r²SCAN+rVV10 gives tetragonal ZnLiCsSe2 in No. 119 a minimum optical vibrational frequency of 63 cm^-1, a highest phonon frequency at Γ with the non-analytical term correction of 393 cm^-1 and a vibrational frequency of lithium moving in phase with its own copies of 364 cm^-1. r²SCAN+rVV10 gives tetragonal GaInMgTe4 in No. 82 a mass density of 5.13 g/cm^3, an energy above the lowest-energy combination of other phases of 9 meV per atom and a cohesive energy (E_coh) of 3.08 eV per atom. r2SCAN meta-GGA predicts that rhombohedral CuSiAsS in No. 160 has a total magnetic moment per atom of 0.00 μB per atom. r²SCAN+rVV10 gives monoclinic antimony triiodide in No. 9 a total magnetic moment per atom of 0.00 μB per atom. r²SCAN+rVV10 gives tetragonal HgNaI in No. 129 a total magnetic moment per atom of 0.00 μB per atom. r2SCAN meta-GGA gives rhombohedral GaGeS in No. 166 a hole DOS mass of 1.55 m₀, a VB1–VB2 splitting at the VBM of 0.00 eV, a minimum VB1–VB2 splitting over states near the VBM of 0.00 eV and an average in-plane electron effective mass of 0.17 m₀. HSE06 hybrid DFT gives monoclinic KRbGe2Cl6 in No. 11 a calculated smallest valence-to-conduction band separation at the same k-point of 4.56 eV. r2SCAN meta-GGA gives monoclinic niobium oxide dichloride in No. 5 a high-frequency dielectric constant of 4.72. r2SCAN meta-GGA predicts that NbP in I41md has a quasi-static Q_LSPR (−ε1/ε2) at 633 nm of 0.00, a R at 633 nm of 51 %, a daylight transmittance at a film thickness of 10 nm of 22 %, a polarised reflectance contrast ΔR at 633 nm of 1 points, a ⟨ε2^inter⟩ (λ = 800–2500 nm) of 27.3 and a ⟨σ_abs⟩/V over the 700–1350 nm band for a small sphere in H₂O of 3.9 μm² per μm³. DFT (PBE) predicts that KGaS2 in I-42d (gap: HSE06, wavelength: 1064, thickness: 500) has a calculated Kane parameter Ep for the transition across the lowest direct bandgap of 1.93 eV. vdW-DF-cx gives rhombohedral BaKTeBr in No. 160 a ΔHf of -1.74 eV per atom. r²SCAN+rVV10 predicts that CrB-type AlHf (wavelength: 633, thickness: 10) has a lowest plasma energy ħω_p over all polarisations of 3.56 eV, a R at 633 nm of 49 %, a quasi-static Q_LSPR (−ε1/ε2) at 633 nm of 0.00, a CIELAB L* of 75, a color coordinate a* of 0.00 and a CIE b* of 2. r²SCAN+rVV10 predicts that hexagonal Bi3CuRh3Li2 in No. 193 has a total magnetic moment per atom of 0.00 μB per atom. r²SCAN, averaged at 300 K gives orthorhombic ScCuSrSe3 in No. 63 an average effective mass of holes of 0.63 m₀. r2SCAN meta-GGA gives hexagonal CoZr6As2 in No. 189 a mean atomic volume of 19.4 Å³/atom. DFT (PBEsol) gives hexagonal TlSc2C in No. 194 a resistivity ρ at 300 K of 24.8 μΩ·cm. phonons alone in PBEsol, at 300 K predicts that CaTaN2 in R-3m has an electron MFP at 300 K of 2.9 nm. r2SCAN meta-GGA gives BaAuGa in P63/mmc a mass density of 7.83 g/cm^3, a cohesive energy (E_coh) of 3.42 eV per atom and a density of states at the Fermi energy of 0.866 per eV per atom. DFT (PBEsol) gives tetragonal AlLaSi in No. 109 a PBEsol (∂P/∂T)_V at 300 K of 2.46 MPa/K. r2SCAN meta-GGA predicts that rhombohedral Pt2AcRa in No. 166 has a total magnetic moment per atom of 0.00 μB per atom. HSE06 hybrid DFT gives tetragonal Na6H2TeS in No. 123 a calculated smallest valence-to-conduction band separation at the same k-point of 3.50 eV. r²SCAN+rVV10 gives trigonal TiLi2Cl6 in No. 162 a mass density of 2.54 g/cm^3, an energy above the lowest-energy combination of other phases of 39 meV per atom and a cohesive energy (E_coh) of 3.74 eV per atom. r²SCAN, of the electrons alone gives trigonal ZnCuLiS2 in No. 156 a n of 2.489 and a birefringence magnitude of 0.168. DFT (PBEsol) predicts that tetragonal Ta3ZrC4 in No. 123 has an electron-phonon-coupling-weighted log-average phonon energy of 24.0 meV, a London penetration depth λL in the clean limit of 38 nm, a ξ0 (clean limit) of 88 nm, a superconducting gap variation over the Fermi surface of 35 % and a λ × mean-squared phonon energy of 1244 meV². r2SCAN meta-GGA predicts that trigonal Mo2ScRbO8 in No. 164 has a ΔHf of -2.58 eV per atom. HSE06 hybrid DFT predicts that hexagonal USr2N3Cl in No. 194 has a calculated smallest valence-to-conduction band separation at the same k-point of 2.09 eV. r²SCAN+rVV10 predicts that orthorhombic Ge2N3H in No. 36 has a calculated smallest valence-to-conduction band separation at the same k-point of 3.79 eV. r2SCAN meta-GGA predicts that InAlF4 in I4/mcm has a total magnetic moment per atom of 0.00 μB per atom. DFT (PBEsol) gives orthorhombic YGe3 in No. 63 an electron-phonon-coupling-weighted log-average phonon energy of 13.5 meV, a London penetration depth λL in the clean limit of 47 nm, a ξ0 (clean limit) of 411 nm, a superconducting gap variation over the Fermi surface of 81 % and a λ × mean-squared phonon energy of 138 meV². r2SCAN meta-GGA gives hexagonal calcium sulfate in No. 180 a mass density of 2.55 g/cm^3, an energy above the lowest-energy combination of other phases of 13 meV per atom and a cohesive energy (E_coh) of 5.11 eV per atom. Measurements on it find a density of 2.61 g/cm³ (soluble anhydrite, 298 K). Measurements on CaSO4 (Cmcm) find a cohesive energy of 2887.8 kJ/mol (298.15 K, enthalpy of atomisation at 298 K). r2SCAN meta-GGA gives rhombohedral PtMgI6 in No. 148 an I EFG Vzz of 80.33 10²¹ V/m², a ηQ(I) of 0.42 and a quadrupole coupling constant (QCC) of iodine-127 of 1336.4 MHz. r2SCAN meta-GGA predicts that defect chalcopyrite mercury indium selenide has a total magnetic moment per atom of 0.00 μB per atom.